1. Zr2ZnGa (P21/m): r²SCAN ρλ along the worst axis 21.3 ×10⁻¹⁶ Ω m²
2. CaRhAl5 (P4/mmm): r²SCAN ρλ along the worst axis 22.6 ×10⁻¹⁶ Ω m²
3. Ba2MgCuZn2 (Ibam): r²SCAN ρλ along the worst axis 37.5 ×10⁻¹⁶ Ω m², degree of spin polarization of the current -10 %
4. Sr2PtP3 (Fmmm): r²SCAN ρλ along the worst axis 87.2 ×10⁻¹⁶ Ω m²
5. Zn3Ga7 (C2/m): r²SCAN ρλ along the worst axis 7.44 ×10⁻¹⁶ Ω m²
6. ScRh5In4 (P4/mmm): r²SCAN ρλ along the worst axis 39.2 ×10⁻¹⁶ Ω m²
7. Ba2RhPd (P2_1/m): r²SCAN ρλ along the worst axis 60.7 ×10⁻¹⁶ Ω m²
8. MnNiAs (Pnma): r²SCAN ρλ along the worst axis 48.6 ×10⁻¹⁶ Ω m², degree of spin polarization of the current 94 %